reaction CoCp(CO)* → Co(CO)* + (Cp)* on Si-terminated CoSi2(111) by r2SCAN+rVV10//rev-vdW-DF2 (remark: this method puts whole depositions too far uphill) => energy change of the surface reaction, each species adsorbed on its own -0.48 eV
second transition state (TS2) in the mechanism by which H₃PO₄ cleaves the Si–O bond of Si(OSiH₃)(OH)F-OSiH₃ (a cluster representing SiO₂) in water, 3 further explicit waters, etchant at 1 mol/L, associative path; at this point: H transfer by B3LYP-D4/C-PCM => Si–O distance to the leaving group 1.811 angstrom, imaginary frequency (absolute value) 466 cm⁻¹
an adatom of Au on free-standing monolayer PdSe2 (pentagonal) by r2SCAN+rVV10 => thermodynamically stable charge state with the Fermi level at mid-gap 0.00 e
gas-phase reaction e + HfCl₃ → HfCl₂ + Cl⁺ + 2e by ωB97M-V//ωB97X-D3(BJ) (remark: not checked against measurements) => thermodynamic threshold energy at 0 K 18.03 eV